Computed values

## zinc-blende Ge0.5Si0.5 (space group F-43m, cubic), Li_i defect, ordered model, q = +1
PBEsol (partly with r²SCAN force constants) + T-matrix results
remark: not checked against measurements; the real, disordered material conducts heat much less well
resonance frequency for phonon scattering: 4.4 THz

## 4H-carborundum, Cr_C defect, 4H, C(k) site, q = +1, 3 unpaired electrons, off-center Cr resembling an interstitial-vacancy pair
r²SCAN + T-matrix results
remark: not checked against measurements; the defect's scattering is probably a little low; a weak resonance can come from the cell's size; leaves out scattering by the defect's spin or reorientation
resonance frequency for phonon scattering: 4.4 THz